{"compound": "ScYN2", "space_group": "P3m1", "method": "PET-OMat-S (machine-learned potential)", "formation energy [eV/atom]": -1.83}